First-principles data

Compound  Symmetry  Theory  F_vib(50 K) [meV atom⁻¹]  F_vib(100 K) [meV atom⁻¹]  F_vib(200 K) [meV atom⁻¹]  F_vib(298 K) [meV atom⁻¹]  F_vib(600 K) [meV atom⁻¹]  F_vib(1000 K) [meV atom⁻¹]
YbIn  Pm-3m, #221  r2SCAN  13  4  -31  -78  -265  -575